We ran r2SCAN ΔSCF on r2SCAN+rVV10 geometries on a surface Ru atom (bonded to 6 Al and 4 Ru, and to Cl of the adsorbate; 0.1 Å above the adsorbate-free surface's top heavy atom; one of 2 alike) beside intact adsorbed SOCl2 on bare, unpassivated (110) RuAl (surface concentration Γ = 1.00 nm⁻²) (remark: its lab check passed, but had no case like this; partly dissociated, with a bond stretched by over 18%; its calibration, in a metal, may not carry over; at best metastable, as a reacted form is lower) and found that its core-level Ru 3d5/2 binding energy (from the Fermi level, calibrated to one measured line) is 278.76 eV.